First-principles data

Within PET-OMAD-S (machine-learned potential), In3Ga2AlP6 [Cm] is found to have an enthalpy of formation of -0.30 eV per atom.

MnPtPdNi [Pmmm] was studied in PBE, where its electronic density of states near the Fermi level (within about 0.2 eV) equals 0.883 states/eV per atom, its Fermi-surface average of vF equals 3.323 10⁵ m/s, its DOS spin polarization near EF equals 4.55 % and its highest spin magnetic moment among all atomic sites equals 3.551 μ_B.

Within PBE+D3(BJ), Ga2SiTe [#156] (+1% (0001) biaxial strain) is found to have a lowest zone-centre optic mode frequency (negative when imaginary) of 42.33 cm⁻¹.

Ca2ZrSnO6 [#38] was studied in PBE (remark: doubtful), where its directionally averaged hole effective mass (harmonic mean) equals 1.661 m₀.